First-principles data

Rb2NbCl3F in Immm; r²SCAN (remark: doubtful: two programs disagree under PBEsol); average distance from the Nb site to its 2 nearest neighbors 2.154 Å
TaNb2N in C2/m; r²SCAN; average distance from the Nb site to its 2 nearest neighbors 2.120 Å
NaNbOCl4 in C2; rVV10; average distance from the Nb site to its 2 nearest neighbors 1.980 Å